| Formula | System | Theory | Highest Hirshfeld spin population on one methoxo ligand | Hirshfeld spin population on the trimethylsiloxo ligand |
|---|---|---|---|---|
| gaseous Ti(OMe)3(OSiMe3)⁻ | doublet, anion of: trimethoxo(trimethylsiloxo)titanium | ωB97X-D3(BJ) | 0.04 | 0.02 |